Simulation summary

| formula | space group | method | reflectivity for light of wavelength 450 nm [%] | reflectivity for light of wavelength 550 nm [%] | reflectivity for light of wavelength 633 nm [%] | reflectivity for light of wavelength 650 nm [%] |
|---|---|---|---|---|---|---|
| BaAgGa11 | C2/m | r²SCAN | 82 | 80 | 80 | 80 |
| Au7SbSr2 | P-4m2 | r²SCAN | 46 | 53 | 62 | 62 |
| Al8Co2Yb | Pbam | r²SCAN | 51 | 53 | 55 | 55 |
| SrCrC | P4/nmm | r2SCAN+rVV10 | 27 | 30 | 40 | 41 |
| half-Heusler AuGdPb | - | r²SCAN | 50 | 52 | 56 | 56 |
| Ni6Ge2H | Fm-3m | r²SCAN | 55 | 64 | 71 | 71 |
| LaMgSn | P4/nmm | r²SCAN | 54 | 49 | 52 | 52 |
| AuPt2Sr4 | R-3m | r²SCAN | 43 | 32 | 33 | 38 |